{"formula": "one N atom replacing one O atom in a-InGaZnO4 at a reduced density of 4.75 g/cm³", "case": "O site whose first coordination shell was Ga, Ga, In and Zn at 1.84, 2.02, 2.25 and 2.35 Å, respectively", "xc": "DD-PBE0", "remark": "a learned potential made the glass; not checked against measurements, and a related check on crystals missed; one site in one model", "reaction energy of filling the O vacancy (negative if favourable) (from ½N2, charge 0 when empty and -1 when filled, Fermi level at the conduction band minimum) [eV]": -1.08}